DFT results

r²SCAN gives YZn<sub>2</sub>Si<sub>2</sub> [#139] a colour CIELAB (L*) of 81, a colour CIELAB (a*) of 2, a colour CIELAB (b*) of 6 and a colour CIELAB (C*) of 6.
r²SCAN predicts that HfSn<sub>2</sub> [#63] has a colour CIELAB (L*) of 79, a colour CIELAB (a*) of 0.00, a colour CIELAB (b*) of 0.00 and a colour CIELAB (C*) of 0.00.
r²SCAN predicts that Ag6Zn6Bi [Immm] has a colour CIELAB (L*) of 88, a colour CIELAB (a*) of 1, a colour CIELAB (b*) of -1 and a colour CIELAB (C*) of 1.
r2SCAN+rVV10 predicts that SrPdBi [#194] has a colour CIELAB (L*) of 71, a colour CIELAB (a*) of -1, a colour CIELAB (b*) of -4 and a colour CIELAB (C*) of 4.
r²SCAN predicts that ScZrS<sub>3</sub> [#11] has a colour CIELAB (L*) of 53, a colour CIELAB (a*) of -3, a colour CIELAB (b*) of -13 and a colour CIELAB (C*) of 14.
r²SCAN predicts that AuZnGa2 [P21/m] has a colour CIELAB (L*) of 88, a colour CIELAB (a*) of -1, a colour CIELAB (b*) of -3 and a colour CIELAB (C*) of 3.
r²SCAN predicts that rock-salt niobium carbide has a colour CIELAB (L*) of 71, a colour CIELAB (a*) of 1, a colour CIELAB (b*) of 10 and a colour CIELAB (C*) of 10.
r2SCAN+rVV10 gives Sr<sub>2</sub>Sc<sub>2</sub>Bi<sub>2</sub>P [#139] a colour CIELAB (L*) of 68, a colour CIELAB (a*) of 2, a colour CIELAB (b*) of -6 and a colour CIELAB (C*) of 7.
r²SCAN predicts that BaFe<sub>2</sub>P<sub>2</sub> [#139] has a colour CIELAB (L*) of 74, a colour CIELAB (a*) of -2, a colour CIELAB (b*) of 5 and a colour CIELAB (C*) of 5.
r²SCAN gives Ba<sub>2</sub>RhCuZn<sub>6</sub> [#225] a colour CIELAB (L*) of 74, a colour CIELAB (a*) of 0.00, a colour CIELAB (b*) of -12 and a colour CIELAB (C*) of 12.
r²SCAN predicts that TiCuSn [P63/mmc] has a colour CIELAB (L*) of 71, a colour CIELAB (a*) of 3, a colour CIELAB (b*) of -3 and a colour CIELAB (C*) of 4.
r²SCAN gives Y2Ag3MgSe6 [C2/m] a colour CIELAB (L*) of 53, a colour CIELAB (a*) of -1, a colour CIELAB (b*) of -11 and a colour CIELAB (C*) of 11.
r²SCAN gives TbNiIn [P-62m] a colour CIELAB (L*) of 78, a colour CIELAB (a*) of -3, a colour CIELAB (b*) of 3 and a colour CIELAB (C*) of 5.
r²SCAN gives ScNi<sub>3</sub>Zn<sub>2</sub> [#191] a colour CIELAB (L*) of 80, a colour CIELAB (a*) of 7, a colour CIELAB (b*) of 5 and a colour CIELAB (C*) of 9.
r²SCAN predicts that Hf2AgZn3 [Fmmm] has a colour CIELAB (L*) of 79, a colour CIELAB (a*) of 1, a colour CIELAB (b*) of 9 and a colour CIELAB (C*) of 9.
r2SCAN+rVV10 predicts that La<sub>5</sub>AgTe<sub>4</sub> [#71] has a colour CIELAB (L*) of 53, a colour CIELAB (a*) of 6, a colour CIELAB (b*) of -4 and a colour CIELAB (C*) of 7.
r2SCAN+rVV10 predicts that Y<sub>6</sub>ScTe<sub>8</sub> [#225] has a colour CIELAB (L*) of 46, a colour CIELAB (a*) of 0.00, a colour CIELAB (b*) of -16 and a colour CIELAB (C*) of 16.
r²SCAN predicts that La<sub>3</sub>Ir<sub>2</sub>B<sub>2</sub>N<sub>3</sub> [#139] has a colour CIELAB (L*) of 66, a colour CIELAB (a*) of 2, a colour CIELAB (b*) of 0.00 and a colour CIELAB (C*) of 2.
r²SCAN predicts that SrAuZn2Ga [Imm2] has a colour CIELAB (L*) of 86, a colour CIELAB (a*) of -2, a colour CIELAB (b*) of 2 and a colour CIELAB (C*) of 3.
r²SCAN predicts that Ti<sub>2</sub>NiAs [#11] has a colour CIELAB (L*) of 76, a colour CIELAB (a*) of 0.00, a colour CIELAB (b*) of -1 and a colour CIELAB (C*) of 1.
r²SCAN predicts that TiPd<sub>6</sub>Zn<sub>5</sub> [#10] has a colour CIELAB (L*) of 81, a colour CIELAB (a*) of 1, a colour CIELAB (b*) of 2 and a colour CIELAB (C*) of 2.
r²SCAN predicts that Ba3In2Si4 [C2/m] has a colour CIELAB (L*) of 74, a colour CIELAB (a*) of 2, a colour CIELAB (b*) of -4 and a colour CIELAB (C*) of 4.
r²SCAN predicts that Hf5Fe6Al [Immm] has a colour CIELAB (L*) of 77, a colour CIELAB (a*) of 0.00, a colour CIELAB (b*) of -1 and a colour CIELAB (C*) of 1.
r²SCAN gives NbRu<sub>3</sub>Ga<sub>2</sub> [#123] a colour CIELAB (L*) of 78, a colour CIELAB (a*) of 0.00, a colour CIELAB (b*) of -1 and a colour CIELAB (C*) of 1.
r²SCAN gives Pd<sub>4</sub>Ag<sub>3</sub>Sb [#139] a colour CIELAB (L*) of 80, a colour CIELAB (a*) of 2, a colour CIELAB (b*) of 2 and a colour CIELAB (C*) of 3.
r²SCAN gives La<sub>2</sub>Ni<sub>2</sub>Ga [#65] a colour CIELAB (L*) of 81, a colour CIELAB (a*) of -2, a colour CIELAB (b*) of 3 and a colour CIELAB (C*) of 4.
r²SCAN gives FeCuSb<sub>2</sub> [#164] a colour CIELAB (L*) of 83, a colour CIELAB (a*) of 1, a colour CIELAB (b*) of 1 and a colour CIELAB (C*) of 2.
r²SCAN predicts that LiIrSb [#129] has a colour CIELAB (L*) of 73, a colour CIELAB (a*) of -2, a colour CIELAB (b*) of 6 and a colour CIELAB (C*) of 6.
r²SCAN gives Pd<sub>2</sub>PtZn<sub>4</sub> [#65] a colour CIELAB (L*) of 82, a colour CIELAB (a*) of 4, a colour CIELAB (b*) of 6 and a colour CIELAB (C*) of 7.
r²SCAN predicts that La2Rh4Bi3 [Cmce] has a colour CIELAB (L*) of 75, a colour CIELAB (a*) of 2, a colour CIELAB (b*) of 0.00 and a colour CIELAB (C*) of 2.
r²SCAN predicts that VZn [#67] has a colour CIELAB (L*) of 79, a colour CIELAB (a*) of -2, a colour CIELAB (b*) of -2 and a colour CIELAB (C*) of 3.
r²SCAN gives D0a Cu<sub>3</sub>Al a colour CIELAB (L*) of 87, a colour CIELAB (a*) of 2, a colour CIELAB (b*) of 30 and a colour CIELAB (C*) of 30.